Computed values

## Sn3Se3S2Te (P1)
r2SCAN+rVV10 results
hole mass (harmonic mean over directions): 0.738 m_e

## Mg2ZrTiN4 (P2/m)
DFT (r2SCAN) results
hole mass (harmonic mean over directions): 0.465 m_e

## SrSi4O9 (C2)
DFT-PBEsol results
remark: doubtful
hole mass (harmonic mean over directions): 2.199 m_e

## YInSTe (R3m)
WC results
hole mass (harmonic mean over directions): 0.310 m_e

## Pb2Sn2Se2STe (Cm)
r2SCAN+rVV10 results
remark: doubtful: the gap is so narrow that the bands may be inverted
hole mass (harmonic mean over directions): 0.084 m_e

## ZnGa2Se3S (Cm)
HISS+SOC results
hole mass (harmonic mean over directions): 0.373 m_e
shear modulus (Hill average): 30.13 GPa
Young's modulus (Hill average): 75.17 GPa
highest zone-centre vibration of the computed cell: 343.8 cm⁻¹
energy of mixing from ZnGa2Se4 and ZnGa2S4 in the I-42m structure: 4.842 meV/atom
Poisson's ratio (Hill average): 0.247

## Lu2TaNbO8 (I-4)
HLE17 results
hole mass (harmonic mean over directions): 2.393 m_e

## MgZn3Se2Te2 (P3m1)
vdW-DF-cx results
hole mass (harmonic mean over directions): 0.324 m_e
shear modulus (Hill average): 16.19 GPa
Young's modulus (Hill average): 43.55 GPa
elastic constant C11: 69.19 GPa
elastic constant C12: 34.55 GPa

## ordered Mg0.8Zn0.2S (R3m)
optB88-vdW results
hole mass (harmonic mean over directions): 0.649 m_e

## Li4AgI5 (R3m)
DFT (r2SCAN) results
hole mass (harmonic mean over directions): 0.780 m_e

## HgZn3TeS3 (Cm)
WC results
hole mass (harmonic mean over directions): 0.265 m_e
energy of mixing from HgZn3S4 and HgZn3Te4 in the Cm structure: 25.86 meV/atom

## HgZnS2 (Pmn21)
r2SCAN-L results
remark: doubtful
hole mass (harmonic mean over directions): 0.286 m_e